First-principles data

[PBEsol on r2SCAN geometries] Sb on Ru's site in amorphous Ru72B28, mean over sites (remark: not checked against measurements; a learned potential made the glass; only 1 site gave a value; sites were chosen for an easy hop of the host's atom): energy barrier for hopping into an adjacent Ru vacancy = 0.61 eV
[PBEsol on r2SCAN geometries] indium in place of an ruthenium atom in amorphous Ru72B28, sample mean, one value per site (remark: not checked against measurements; a learned potential made the glass; only 1 site gave a value; sites were chosen for an easy hop of the host's atom): energy barrier for hopping into an adjacent Ru vacancy = 0.33 eV